NbBiPb2O6 (P4/mmm, tetragonal) / mBEEF / ΔE_f: -1.55 eV atom⁻¹
AlGaBSb3 (C2221, orthorhombic) / DFT-PBEsol / reciprocal of the direction-averaged inverse hole effective mass: 0.142 m₀ / VRH shear modulus G: 39.63 GPa / E_VRH: 98.71 GPa / VRH Poisson's ratio: 0.245 / estimated Vickers hardness (empirical correlation): 5.984 GPa